Calculations on a Ni-on-Cu substitution (Ni_Cu) (site 3 of 3) in Ga3Cu3Se2Te4 (C2, monoclinic) (8.33% Ni-doped) with r2SCAN yield a cell spin magnetic moment of 1 μ_B and a maximum spin magnetic moment on a single atom of 0.831 μ_B.
Calculations on a Sb-on-S substitution (Sb_S) in SO3 (P2_1/c, monoclinic) (25% Sb-doped) with PBEsol+SOC yield a cell spin magnetic moment of 1 μ_B, a maximum spin magnetic moment on a single atom of 0.565 μ_B and a largest orbital moment magnitude on any atom of 0.005 μ_B.
With HLE17, we obtain for a Sb-on-S substitution (Sb_S) (next to 6 Sr) in PbSr4S5 (I4/mmm, tetragonal) (1 out of 25) a cell spin magnetic moment of 1 μ_B and a maximum spin magnetic moment on a single atom of 0.329 μ_B.
Calculations on a Mn-on-Si substitution (Mn_Si) in wadsleyite-type Zn2SiO4 (1 out of 4) with AM05 yield a cell spin magnetic moment of 3 μ_B and a maximum spin magnetic moment on a single atom of 2.618 μ_B.
With AK13, we obtain for a neutral O vacancy (V_O) (next to 1 Mn and 2 Sc) in MnSc2TeO8 (Cmmm, orthorhombic) (24-site supercell) a cell spin magnetic moment of 8 μ_B and a maximum spin magnetic moment on a single atom of 3.779 μ_B.
Calculations on a neutral Cr interstitial (Cr_i) in A-site-ordered spinel Cr4GaCuS8 (28-site supercell) with BEEF-vdW (remark: not the ground state; doubtful: the moment doesn't fit the electron count, so bands are partly filled on this k-mesh) yield a cell spin magnetic moment of 28.23 μ_B and a maximum spin magnetic moment on a single atom of 3.514 μ_B.
With r2SCAN+D3(BJ), we obtain for a neutral Bi-on-Se antisite (next to 6 Sb) in BiSb5Se3Te6 (P3m1) (45-atom cell) (remark: doubtful: the moment doesn't fit the electron count, so bands are partly filled on this k-mesh) a cell spin magnetic moment of 0.777 μ_B and a maximum spin magnetic moment on a single atom of 0.101 μ_B.
With r2SCAN+D3(BJ)-ATM, we obtain for an I-on-S substitution (I_S) in orthorhombic SiS2 (1 out of 24) a cell spin magnetic moment of 1 μ_B and a maximum spin magnetic moment on a single atom of 0.149 μ_B.
With r2SCAN, we obtain for a Ge-on-Ti substitution (Ge_Ti) in gamma′-Co3Ti (1 out of 8) (remark: doubtful: two programs disagree under PBEsol) a cell spin magnetic moment of 23.63 μ_B.
With PBEsol, we obtain for a Si-on-Sb substitution (Si_Sb) in ordered InP0.5As0.25Sb0.25 (P-4m2, tetragonal) (1 out of 4) (remark: doubtful) a cell spin magnetic moment of 0.300 μ_B and a maximum spin magnetic moment on a single atom of 0.083 μ_B.
With RS-DDH, we obtain for a Gd-on-Ba substitution (Gd_Ba) (site 2 of 2) in TiZr2Ba3O9 (P-3m1, trigonal) (1 out of 9) (remark: doubtful) a cell spin magnetic moment of 6.75 μ_B and a maximum spin magnetic moment on a single atom of 6.958 μ_B.
With r2SCAN+D3(BJ), we obtain for a Hf-on-Sb substitution (Hf_Sb) in BaSb2B2O7 (R32, rhombohedral) (1 out of 8) (remark: doubtful: the moment doesn't fit the electron count, so bands are partly filled on this k-mesh) a cell spin magnetic moment of 0.778 μ_B and a maximum spin magnetic moment on a single atom of 0.013 μ_B.
With PBEsol, we obtain for a neutral In vacancy (V_In) (site 2 of 3) in ordered Sc0.125In0.75Ga0.125N (C2/m, monoclinic) (32-site supercell) a cell spin magnetic moment of 2.907 μ_B and a maximum spin magnetic moment on a single atom of 0.331 μ_B.
Calculations on a neutral Cl vacancy (V_Cl) (next to 2 Mg and 1 Mn) in Mn2MgCl6 (C2/m, monoclinic) (36-site supercell) with r2SCAN (remark: not the ground state; doubtful: the run may have ended in a false, metastable or unconverged electronic or spin state) yield a cell spin magnetic moment of 39 μ_B.
With PBEsol+D3(BJ), we obtain for a C-on-P substitution (C_P) in PbKP (P6_3mc, hexagonal) (12.5% C-doped) (remark: doubtful: the moment doesn't fit the electron count, so bands are partly filled on this k-mesh) a cell spin magnetic moment of 0.778 μ_B and a maximum spin magnetic moment on a single atom of 0.485 μ_B.
Calculations on a neutral Fe vacancy (V_Fe) in Fe2MgBa3O9 (P-3m1, trigonal) (30-site supercell) with GAM yield a cell spin magnetic moment of 2.004 μ_B and a maximum spin magnetic moment on a single atom of 2.546 μ_B.